First-principles data

## MnAu₂Zn (Fm3̄m)
r2SCAN+rVV10 results
magnetic moment: 1.06 μB per atom
lab value: MnAu2Zn (B2, Pm-3m): saturation moment per atom = 1.15 μB

## In₂Ga₂Al₃N₇ (Cm)
HSE results
calculated widest gap near the Fermi level: 2.589 eV
calculated gap between filled and empty levels: 2.589 eV

## Ni₂SnSb (P6̄m2), (112̄0) surface, thickness t = 3.9 Å
HSE results
remark: doubtful: it includes the strain energy of another functional's geometry
surface energy: 1.11 J/m²

## TaW₃SSe₇ (Cm), V_{Se}× center (site 2 of 7), supercell of 24 atoms
r²SCAN results
remark: doubtful: the average over energy may be far from the value at the Fermi level itself, and can even change the other way
density of states within about 0.4 eV of the Fermi level: 0.120 states/eV per atom

## MoCr (Pm3̄m), (110) surface, thickness t = 12.7 Å
MACE-MPA-0 (machine-learned potential) results
surface energy: 2.68 J/m²

## TiCoNiZn (I-4m2), (100) surface, 7.7 Å film
r²SCAN results
surface energy: 2.36 J/m²

## Mg₃La₃Au₂In (P6̄2m)
HSE results
density of states within about 0.2 eV of the Fermi level: 0.650 states/eV per atom

## Sc₂TiO₅ (Cmc2₁), Ca_{Sc} center (site 1 of 2), 1 of 12 replaced
r²SCAN results
lattice constant a: 3.864 Å
lattice constant b: 10.16 Å
lattice constant c: 10.32 Å
mean distance from the doped site to its 6 nearest neighbours: 2.283 Å
change in volume per atom: 1.485 %

## Sr₃Ir₄Sn₄ (I4̄2m)
vdW-DF-C09 results
density of states within about 0.4 eV of the Fermi level: 0.482 states/eV per atom

## Ca₃PdIn₃Sn₂ (P6̄2m), (101̄0) surface, thickness t = 6.5 Å
GGA-PBEsol results
surface energy: 0.86 J/m²

## Y₃Pd₂Ga (P4/mmm)
SevenNet-l3i5 (machine-learned potential) results
bulk modulus: 83 GPa

## TaNb2MoW12 (Fmmm)
r²SCAN results
density of states within about 0.4 eV of the Fermi level: 0.400 states/eV per atom
energy of mixing from NbMoW6 and TaNbW6 in the Pmmm structure: -0.829 meV/atom

## CaNbSn (I4/mmm)
GGA-PBEsol results
volume: 24.0 Å³ per atom

## LiC₂HO₂ (P1̄), (010) surface, thickness t = 9.4 Å
HSE06@PBE results
ionization energy: 7.25 eV

## hcp Ba (P63/mmc), (10-10) surface, 11.3 Å film
LDA results
density of states within about 0.2 eV of the Fermi level: 1.611 states/eV per atom

## Au₄Cu₂Li₃ (C2/m)
PET-OMAD-S (machine-learned potential) results
elastic Debye temperature: 231.3 K